Computed values

## Y3GaO [Cmcm], (001) surface, ending in half a plane of O over Y
r2SCAN results
surface energy per unit area: 1.14 J m-2